1. thermal ALD of Ru on Ru(0001) from Ru(PhEt)(chd), then NH3, then H2, doses: 10 Pa for 2 s then 100 Pa for 10 s then 100 Pa for 10 s, with 5 s purges, PhEt: ethylbenzene, chd: 1,3-cyclohexadiene: a mean-field microkinetic model on r2SCAN+rVV10//rev-vdW-DF2 (worse than guessing on published processes) (remark: this model missed its lab check; the model has no sink for the precursor's carbon, so any that stays limits growth; no growth of Ru, with solid C favoured; that may be false, as this functional puts deposition too far uphill) net Ru growth per cycle at 200 °C 0.00 atoms/nm², net Ru growth per cycle at 300 °C 0.0088 atoms/nm²